DFT results

Within optB88-vdW//rev-vdW-DF2, the reaction Ru(CH3)Cp(CO)2* → Ru(CH2)Cp(CO)2* + H* on Ru(0001) precovered with 10.1 O per nm² (1.59 nm² cell) (remark: the same calculation in rev-vdW-DF2 missed its lab check on clean surfaces' barriers) is found to have an activation barrier from the adsorbed reactant of 1.38 eV.
the metathesis reaction NbCl₅ + GeH₄ → NbHCl₄ + GeH₃Cl in the gas phase was studied in PW6B95-D3(BJ)//ωB97X-D3(BJ) (remark: not checked against measurements), where its reaction enthalpy at 298 K equals 38.7 kJ/mol.